| compound | symmetry | case | theory | mean phonon thermal conductivity at 100 K from Boltzmann transport with the HSE06 hybrid functional [W/(m·K)] | smallest principal value of the HSE06 BTE lattice thermal conductivity tensor at 100 K [W/(m·K)] | lattice thermal conductivity anisotropy ratio κ_max/κ_min at 100 K (BTE, HSE06) | mean frequency-normalised phonon linewidth at 100 K from HSE06 Boltzmann transport [%] | wave-like tunneling fraction of κL at 100 K from the Boltzmann transport equation with HSE06 [%] |
|---|---|---|---|---|---|---|---|---|
| BeCaF₄ | I4₁/a, tetragonal | temperature: 100 | Boltzmann equation in the hybrid HSE06 | 15.30 | 10.83 | 1.62 | 0.51 | 0.68 |